Simulation summary

| Formula | Symmetry | System | Method | Remark | Result |
|---|---|---|---|---|---|
| Ta3ZrHf2N6 | P3m1, no. 156 | P substituting for N (P_N) (site 6 of 6), on 1 of 24 sublattice sites | r2SCAN+rVV10 | - | D(E) averaged from about 0.4 eV below to about 0.4 eV above E_F 0.283 states/eV per atom |
| MgRhNi2C | P4/mmm | - | GGA-PBEsol | - | D(E) averaged from about 0.4 eV below to about 0.4 eV above E_F 0.556 states/eV per atom; highest zone-center phonon frequency of the computed cell 785.2 cm^-1 |
| BaSn5 | P6/mmm | Sr substituting for Ba, 16.7% Sr | GGA-PBEsol | doubtful | D(E) averaged from about 0.4 eV below to about 0.4 eV above E_F 0.467 states/eV per atom |
| Nb2TaC3 | P-3m1, no. 164 | Ti substituting for Nb (Ti_Nb), on 1 of 8 sublattice sites | GGA-PBE | - | D(E) averaged from about 0.4 eV below to about 0.4 eV above E_F 0.350 states/eV per atom |
| Al3Zr | C2/m, no. 12 | Ta substituting for Zr (Ta_Zr), on 1 of 8 sublattice sites | AM05 | - | D(E) averaged from about 0.4 eV below to about 0.4 eV above E_F 0.283 states/eV per atom |
| VNbTaN3 | R3, no. 146 | Mo substituting for Ta (Mo_Ta), on 1 of 4 sublattice sites | GGA-PBE | - | D(E) averaged from about 0.4 eV below to about 0.4 eV above E_F 0.141 states/eV per atom |
| ordered Hf0.8Zr0.2C | Immm, no. 71 | - | r²SCAN | - | D(E) averaged from about 0.4 eV below to about 0.4 eV above E_F 0.129 states/eV per atom |
| Zr6CN5 | P-3m1, no. 164 | neutral Zr vacancy (V_Zr) (site 3 of 3), 36-atom supercell | LDA | - | D(E) averaged from about 0.4 eV below to about 0.4 eV above E_F 0.274 states/eV per atom |
| ordered Sn0.375Si0.125Ge0.5 | P3m1, no. 156 | - | r²SCAN | - | D(E) averaged from about 0.4 eV below to about 0.4 eV above E_F 0.060 states/eV per atom |
| ordered Si2.5Ge0.5C2 | Cm, no. 8 | neutral C vacancy (V_C) (site 1 of 4), 30-atom supercell | vdW-DF2 | - | D(E) averaged from about 0.4 eV below to about 0.4 eV above E_F 0.116 states/eV per atom |
| LiCu3 | I4/mmm | neutral Cu vacancy (site 2 of 2), 32-atom cell | r²SCAN | doubtful | D(E) averaged from about 0.4 eV below to about 0.4 eV above E_F 0.306 states/eV per atom |
| InFe3C | Pm-3m, no. 221 | Al substituting for In (Al_In), doped with 12.5% aluminum | WC | - | D(E) averaged from about 0.4 eV below to about 0.4 eV above E_F 0.999 states/eV per atom; spin polarisation in the vicinity of the Fermi level -39.41 %; net magnetic moment of the simulation cell (spin only) 24.93 μ_B; highest spin moment of any atom 1.110 μ_B |
| RuCo5Al6 | P4/mmm | Ir substituting for Co (site 1 of 3), 1 in 10 | GGA-PBE | - | D(E) averaged from about 0.4 eV below to about 0.4 eV above E_F 0.389 states/eV per atom |
| GaIn3As2Sb2 | Pm, no. 6 | - | LAK | - | D(E) averaged from about 0.4 eV below to about 0.4 eV above E_F 0.048 states/eV per atom |
| GaLi2PTe | P4/mmm, no. 123 | - | LAK | doubtful | D(E) averaged from about 0.4 eV below to about 0.4 eV above E_F 0.180 states/eV per atom |
| Sn2CGe | R3m, no. 160 | neutral Ge vacancy (V_Ge), 28-atom supercell | PBE+D3(BJ) | - | D(E) averaged from about 0.4 eV below to about 0.4 eV above E_F 0.182 states/eV per atom |
| TaTiSiGe | Pmm2, no. 25 | neutral Ti on the Ta site (Ti_Ta), 32-atom supercell | GGA-PBEsol | - | D(E) averaged from about 0.4 eV below to about 0.4 eV above E_F 0.532 states/eV per atom |
| ZrTa5C6 | P-3m1 | neutral C vacancy (site 1 of 3), 48-atom cell | GGA-PBEsol | - | D(E) averaged from about 0.4 eV below to about 0.4 eV above E_F 0.296 states/eV per atom |
| SnIn3Au4 | Pmm2, no. 25 | Ag substituting for Au (Ag_Au) (next to 2 Au, 3 In and 4 Sn), doped with 25% silver | revPBE | - | D(E) averaged from about 0.4 eV below to about 0.4 eV above E_F 0.355 states/eV per atom |
| epsilon-HfH2 | I4/mmm, no. 139 | W substituting for Hf (W_Hf), on 1 of 16 sublattice sites | GGA-PBEsol | - | D(E) averaged from about 0.4 eV below to about 0.4 eV above E_F 0.249 states/eV per atom |
| Pd2PtNi5 | P4/mmm | Fe substituting for Pd, 25% Fe | r²SCAN | - | D(E) averaged from about 0.4 eV below to about 0.4 eV above E_F 1.010 states/eV per atom; spin polarisation in the vicinity of the Fermi level -69.24 %; net magnetic moment of the simulation cell (spin only) 12.65 μ_B; highest spin moment of any atom 3.215 μ_B |
| MoReWS3Se3 | - | 2D slab | GGA-PBEsol | doubtful | D(E) averaged from about 0.4 eV below to about 0.4 eV above E_F 0.362 states/eV per atom |
| Pt | R-3m, no. 166 | with +2.4% equibiaxial strain applied parallel to (111) | LDA | - | D(E) averaged from about 0.4 eV below to about 0.4 eV above E_F 1.476 states/eV per atom |
| Al6Ag | C2/m, no. 12 | neutral Ag vacancy (V_Ag), 28-atom supercell | LDA | - | D(E) averaged from about 0.4 eV below to about 0.4 eV above E_F 0.417 states/eV per atom |